Computed values

a Ge vacancy with added H near the interface of pseudomorphic Si0.5Ge0.5 on Si(001), 3.5 Å into the Si0.5Ge0.5 from interface 1 | TASK (remark: one site in one model; one charge is only metastable; the same calculation in HSE06 missed its lab check) | trap energy ET − EV for the +1/0 transition, with respect to the Si0.5Ge0.5 valence band -0.31 eV
O vacancy in the interface region of SiO2 on relaxed Si0.5Ge0.5(001), site in the amorphous SiO2 film, 3.1 Å off interface 1, CN = 2 (Si) | r²SCAN (remark: one site in one model; one charge is only metastable; the same calculation in HSE06 missed its lab check) | trap energy ET − EV for the +1/0 transition, with respect to the Si0.5Ge0.5 valence band -2.78 eV
interstitially incorporated O close to where the HfO2/SiO2 stack meets a strained Si0.5Ge0.5(001) layer pseudomorphic to Si, depth 0.8 Å into a-SiO2 above interface 1, the upper Si0.5Ge0.5(001) face, Si coordination 2 at charge 0 and 2 at charge -2 | HSE06 (remark: one site in one model; includes a wider rearrangement of the stack; its rebonding leaves an atom further out short of a bond; not converged with the cell's size; its depth differs with its charge; this method missed its lab check) | trap energy ET − EV for the -1/-2 transition, with respect to the Si0.5Ge0.5 valence band 0.74 eV | Ec − E(-1/-2), Si0.5Ge0.5 0.00 eV | (-1/-2) charge transition level above the VBM of amorphous SiO2 5.17 eV | separation between the amorphous SiO2 conduction-band edge and the -1/-2 trap level, EC − Et 2.30 eV | (-1/-2) charge transition level above the VBM of amorphous HfO2 4.45 eV | separation between the amorphous HfO2 conduction-band edge and the -1/-2 trap level, EC − Et 1.11 eV